Calculated properties

DFT (PBEsol) gives the magnesium cadmium zinc telluride MgCdZnTe3 [P6_3mc, No. 186] a formation energy of -0.51 eV per atom.
SevenNet-0+D3(BJ) (machine-learned potential) predicts that β-quartz GeO2 [P6222] has a formation energy of -1.62 eV per atom. As measured, GeO2 (amorphous) has a formation enthalpy of -128.4 kcal/mol (298 K).